DFT results

Crystal, Space group, Theory, Result
La2SI2, "R-3m, #166", r2SCAN+rVV10, La-5d N(E_F) per eV per La atom 0.52; La-4f N(E_F) per eV per La atom 0.11; S-3p N(E_F) per eV per S atom 0.018; I-5p N(E_F) per eV per I atom 0.027
PdAu2Te6, "P-31m, #162", r2SCAN+rVV10, Pd-4d N(E_F) per eV per Pd atom 0.40; Au-5d N(E_F) per eV per Au atom 0.18; Te-5s N(E_F) per eV per Te atom 0.029; Te-5p N(E_F) per eV per Te atom 0.56
La2ScAu4Al3, "P-4m2, #115", r²SCAN, La-5d N(E_F) per eV per La atom 1.07; La-4f N(E_F) per eV per La atom 0.11; Sc-3d N(E_F) per eV per Sc atom 0.95; Au-5d N(E_F) per eV per Au atom 0.080; Al-3p N(E_F) per eV per Al atom 0.48
Pd6Al, "R-3m, #166", r²SCAN, Pd-4d N(E_F) per eV per Pd atom 0.81; Al-3p N(E_F) per eV per Al atom 0.24
Ca3Pd3Ag, "Cmcm, #63", r²SCAN, Ca-3d N(E_F) per eV per Ca atom 0.28; Pd-4d N(E_F) per eV per Pd atom 0.13; Ag-4d N(E_F) per eV per Ag atom 0.048
Mo2Ni6Cu, P42/mnm, r²SCAN, Mo-4d N(E_F) per eV per Mo atom 0.56; Ni-3d N(E_F) per eV per Ni atom 0.46; Cu-3d N(E_F) per eV per Cu atom 0.16
YAl8, "I4/mmm, #139", r²SCAN, Y-4d N(E_F) per eV per Y atom 0.60; Al-3p N(E_F) per eV per Al atom 0.25
Mg5AgZn4, "P4/mmm, #123", r²SCAN, Ag-4d N(E_F) per eV per Ag atom 0.025; Zn-3d N(E_F) per eV per Zn atom 0.004
Mg2Sn2Bi, "P21/m, #11", r2SCAN+rVV10, Sn-5s N(E_F) per eV per Sn atom 0.076; Sn-5p N(E_F) per eV per Sn atom 0.44; Bi-6s N(E_F) per eV per Bi atom 0.032; Bi-6p N(E_F) per eV per Bi atom 0.51
Mg4Pt, "Pbam, #55", r²SCAN, Pt-5d N(E_F) per eV per Pt atom 0.13
Hf4In2CN, P-3m1, r²SCAN, Hf-5d N(E_F) per eV per Hf atom 0.62; In-5s N(E_F) per eV per In atom 0.019; In-5p N(E_F) per eV per In atom 0.16; C-2p N(E_F) per eV per C atom 0.036; N-2p N(E_F) per eV per N atom 0.038
Ni2RhSe2, "P-1, #2", r²SCAN, Ni-3d N(E_F) per eV per Ni atom 0.61; Rh-4d N(E_F) per eV per Rh atom 0.54; Se-4p N(E_F) per eV per Se atom 0.27
LaRuGa, Pnma, r²SCAN, La-5d N(E_F) per eV per La atom 0.63; La-4f N(E_F) per eV per La atom 0.083; Ru-4d N(E_F) per eV per Ru atom 0.67; Ga-4s N(E_F) per eV per Ga atom 0.055; Ga-4p N(E_F) per eV per Ga atom 0.36
Y2Rh3CuGa4, "P-4m2, #115", r²SCAN, Y-4d N(E_F) per eV per Y atom 0.75; Rh-4d N(E_F) per eV per Rh atom 0.59; Cu-3d N(E_F) per eV per Cu atom 0.18; Ga-4s N(E_F) per eV per Ga atom 0.061; Ga-4p N(E_F) per eV per Ga atom 0.46
NiAu6, C2/m, r²SCAN, Ni-3d N(E_F) per eV per Ni atom 1.48; Au-5d N(E_F) per eV per Au atom 0.094
La4Ir2Br, "R-3m, #166", r2SCAN+rVV10, La-5d N(E_F) per eV per La atom 0.69; La-4f N(E_F) per eV per La atom 0.072; Ir-5d N(E_F) per eV per Ir atom 0.051; Br-4p N(E_F) per eV per Br atom 0.045
dysprosium monoselenide, "Fm-3m, #225", r²SCAN, Dy-5d N(E_F) per eV per Dy atom 0.77; Se-4p N(E_F) per eV per Se atom 0.078
V5Ir2Pt4, "Pbam, #55", r²SCAN, V-3d N(E_F) per eV per V atom 0.96; Ir-5d N(E_F) per eV per Ir atom 0.27; Pt-5d N(E_F) per eV per Pt atom 0.24
HfCo4B, P6/mmm, r²SCAN, Hf-5d N(E_F) per eV per Hf atom 0.43; Co-3d N(E_F) per eV per Co atom 1.23; B-2p N(E_F) per eV per B atom 0.15
MgBi3, Imm2, r2SCAN+rVV10, Bi-6s N(E_F) per eV per Bi atom 0.027; Bi-6p N(E_F) per eV per Bi atom 0.75
Pd6In2B, "P4/mmm, #123", r²SCAN, Pd-4d N(E_F) per eV per Pd atom 0.30; In-5s N(E_F) per eV per In atom 0.030; In-5p N(E_F) per eV per In atom 0.45; B-2p N(E_F) per eV per B atom 0.31
Sc6Sb5Se, C2/m, r²SCAN, Sc-3d N(E_F) per eV per Sc atom 0.37; Sb-5s N(E_F) per eV per Sb atom 0.001; Sb-5p N(E_F) per eV per Sb atom 0.064; Se-4p N(E_F) per eV per Se atom 0.036
TmMo6S8, "R-3, #148", r²SCAN, Tm-5d N(E_F) per eV per Tm atom 0.13; Mo-4d N(E_F) per eV per Mo atom 0.63; S-3p N(E_F) per eV per S atom 0.17
Sc2Pt5Zn, "Pbam, #55", r²SCAN, Sc-3d N(E_F) per eV per Sc atom 0.060; Pt-5d N(E_F) per eV per Pt atom 0.036; Zn-3d N(E_F) per eV per Zn atom 0.003
CeRu2Al10, "Cmcm, #63", r²SCAN, Ce-5d N(E_F) per eV per Ce atom 0.31; Ce-4f N(E_F) per eV per Ce atom 1.07; Ru-4d N(E_F) per eV per Ru atom 0.24; Al-3p N(E_F) per eV per Al atom 0.11
NiAs, P-6m2, r²SCAN, Ni-3d N(E_F) per eV per Ni atom 0.60; As-4s N(E_F) per eV per As atom 0.10; As-4p N(E_F) per eV per As atom 0.37
Tb12Re5C15, P-62m, r²SCAN, Tb-5d N(E_F) per eV per Tb atom 0.37; Re-5d N(E_F) per eV per Re atom 0.32; C-2p N(E_F) per eV per C atom 0.098
Ca4Al3Sn, Pmm2, r²SCAN, Ca-3d N(E_F) per eV per Ca atom 0.38; Al-3p N(E_F) per eV per Al atom 0.68; Sn-5s N(E_F) per eV per Sn atom 0.015; Sn-5p N(E_F) per eV per Sn atom 0.22
Sc4GaTeSe2, P2/m, r²SCAN, Sc-3d N(E_F) per eV per Sc atom 0.67; Ga-4s N(E_F) per eV per Ga atom 0.003; Ga-4p N(E_F) per eV per Ga atom 0.35; Te-5s N(E_F) per eV per Te atom 0.003; Te-5p N(E_F) per eV per Te atom 0.066; Se-4p N(E_F) per eV per Se atom 0.057
WNiP8, "P-31c, #163", r²SCAN, W-5d N(E_F) per eV per W atom 0.35; Ni-3d N(E_F) per eV per Ni atom 0.19; P-3p N(E_F) per eV per P atom 0.11
Ag3Pd3Te8, "R-3m, #166", r2SCAN+rVV10, Ag-4d N(E_F) per eV per Ag atom 0.20; Pd-4d N(E_F) per eV per Pd atom 0.45; Te-5s N(E_F) per eV per Te atom 0.038; Te-5p N(E_F) per eV per Te atom 0.87
Sc3Pd2Cu, P-3m1, r²SCAN, Sc-3d N(E_F) per eV per Sc atom 0.75; Pd-4d N(E_F) per eV per Pd atom 0.19; Cu-3d N(E_F) per eV per Cu atom 0.12